amorphous In-Ga-Zn oxide (In:Ga:Zn = 2:1:1), O atom (bonded to 2 In and 2 Zn; 3.09 Å from the defect) at an O vacancy holding one H (charge -1; as H on metal; the missing O was bonded to 2 In and 2 Zn; nearest metals Zn at 1.5 Å, In at 2.1 Å, In at 2.2 Å, Zn at 2.4 Å and In at 3.4 Å) by r2SCAN meta-GGA (remark: such values missed their lab check; a learned potential made the glass; it may ionize in a larger cell; metals trap two of the electrons, and in HSE06 such forms are almost never as stable as charge +1) → ¹⁷O quadrupole coupling constant (C_Q) -2.18 MHz, η (EFG) 0.77
InGaZnO4 (amorphous, low density, 4.75 g/cm³), O atom (bonded to 3 In; 3.70 Å from the defect) at interstitial H (charge -1; as H on metal; nearest metals Ga at 1.6 Å, In at 2.6 Å, Zn at 2.7 Å, In at 3.4 Å and Ga at 3.6 Å) by LAK on r2SCAN geometries (remark: such values missed their lab check; a learned potential made the glass; usually not the lowest form at this charge) → ¹⁷O quadrupole coupling constant (C_Q) 4.65 MHz
amorphous In-Zn-O with In:Zn = 2:1, O atom (bonded to 2 In and 2 Zn; 2.74 Å from the defect) at interstitial H (charge +1; as a hydroxyl; nearest metals Zn at 2.3 Å, In at 2.6 Å, In at 2.6 Å, Zn at 2.6 Å and In at 2.9 Å) by LAK on r2SCAN geometries (remark: such values missed their lab check; a learned potential made the glass) → ¹⁷O quadrupole coupling constant (C_Q) 1.40 MHz
amorphous In-Ga-Zn oxide (In:Ga:Zn = 1:4:1), O atom (bonded to 2 Ga and 1 Zn; 3.19 Å from the defect) at an O vacancy (charge 0; the missing O was bonded to 3 Ga; nearest metals Ga at 1.6 Å, Ga at 1.7 Å, Ga at 2.4 Å, Ga at 2.8 Å and Ga at 3.2 Å) by LAK on r2SCAN geometries (remark: such values missed their lab check; a learned potential made the glass) → ¹⁷O quadrupole coupling constant (C_Q) 3.22 MHz
amorphous 2:3:1 indium-gallium-zinc oxide, O atom (bonded to 1 In, 1 Ga and 1 Zn; 3.63 Å from the defect) at interstitial H (charge +1; as a hydroxyl; nearest metals Ga at 2.6 Å, Zn at 2.6 Å, Ga at 2.6 Å, Ga at 2.9 Å and Ga at 3.3 Å) by LAK on r2SCAN geometries (remark: such values missed their lab check; a learned potential made the glass) → ¹⁷O quadrupole coupling constant (C_Q) -4.95 MHz
amorphous 4:2:3 indium-gallium-zinc oxide, O atom (bonded to 3 In and 1 Ga; 3.05 Å from the defect) at an O vacancy holding one H (charge +1; as H on metal; the missing O was bonded to 3 In; nearest metals In at 2.0 Å, In at 2.2 Å, In at 2.2 Å, Ga at 3.0 Å and Zn at 3.1 Å) by LAK on r2SCAN geometries (remark: such values missed their lab check; a learned potential made the glass) → ¹⁷O quadrupole coupling constant (C_Q) 2.60 MHz
amorphous 3:2:1 indium-gallium-zinc oxide, O atom (bonded to 1 In, 1 Ga and 1 Zn; 1.93 Å from the defect) at interstitial H (charge -1; as a hydroxyl; nearest metals Zn at 2.3 Å, In at 2.5 Å, Ga at 2.6 Å, In at 2.8 Å and In at 3.4 Å) by HSE06 on r2SCAN geometries (remark: such values missed their lab check; a learned potential made the glass; it may ionize in a larger cell; metals trap two of the electrons, and in HSE06 such forms are almost never as stable as charge +1) → ¹⁷O quadrupole coupling constant (C_Q) 4.77 MHz
amorphous 1:3:2 indium-gallium-zinc oxide, O atom (bonded to 1 In, 2 Ga and 1 Zn; 2.50 Å from the defect) at an O vacancy (charge 0; the missing O was bonded to 1 In and 3 Ga; nearest metals Ga at 1.4 Å, Ga at 1.5 Å, Ga at 2.4 Å, In at 2.4 Å and Ga at 3.2 Å) by HSE06 on r2SCAN geometries (remark: such values missed their lab check; a learned potential made the glass) → ¹⁷O quadrupole coupling constant (C_Q) 3.11 MHz
amorphous 4:1:1 indium-gallium-zinc oxide, O atom (bonded to 3 In and 1 Ga; 3.48 Å from the defect) at interstitial H (charge +1; as a hydroxyl; nearest metals Zn at 2.5 Å, In at 2.6 Å, Ga at 2.6 Å, In at 2.7 Å and In at 3.0 Å) by r2SCAN meta-GGA (remark: such values missed their lab check; a learned potential made the glass) → ¹⁷O quadrupole coupling constant (C_Q) -1.55 MHz, η (EFG) 0.81
amorphous In-Ga-O with In:Ga = 3:1, O atom (neighbours Ga at 1.91 Å (which has 4 O), In at 2.18 Å (5 O), In at 2.29 Å (6 O), In at 2.36 Å (6 O); 3.76 Å from the defect) at an O vacancy (charge +2; the missing O was bonded to 2 In and 2 Ga; nearest metals In at 2.2 Å, Ga at 2.4 Å, In at 2.5 Å, Ga at 2.6 Å and Ga at 3.4 Å) by HSE06 on r2SCAN geometries (remark: such values missed their lab check; a learned potential made the glass; includes a lasting rearrangement of the glass) → ¹⁷O quadrupole coupling constant (C_Q) 2.72 MHz, η (EFG) 0.63
amorphous Ga2O3, O atom (bonded to 3 Ga; 2.48 Å from the defect) at an O vacancy holding two H (charge +2; as one H on metal and a hydroxyl; the missing O was bonded to 3 Ga; nearest metals Ga at 1.8 Å, Ga at 1.8 Å, Ga at 2.6 Å, Ga at 3.1 Å and Ga at 3.5 Å) by HSE06 on r2SCAN geometries (remark: such values missed their lab check; a learned potential made the glass) → ¹⁷O quadrupole coupling constant (C_Q) 5.97 MHz
amorphous Ga-Zn-O with Ga:Zn = 1:5, O atom (bonded to 3 Zn; 3.45 Å from the defect) at an O vacancy (charge 0; the missing O was bonded to 4 Zn; nearest metals Zn at 1.5 Å, Zn at 1.6 Å, Zn at 2.3 Å, Zn at 2.4 Å and Zn at 3.6 Å) by HSE06 on r2SCAN geometries (remark: such values missed their lab check; a learned potential made the glass) → ¹⁷O quadrupole coupling constant (C_Q) 3.46 MHz